Computed values

TiMoTe4, two-dimensional (2D) nanosheet | r2SCAN meta-GGA | density of states within about 0.2 eV of the Fermi level: 0.587 states/eV per atom
In2GaAlN4 in Cm, +0.8% equibiaxial strain in (001) | DFT (PBEsol) | hole mass (harmonic mean over directions): 0.270 m_e | energy relative to the unstrained cell: 1.318 meV/atom | mean in-plane stress, positive in tension: 2.127 GPa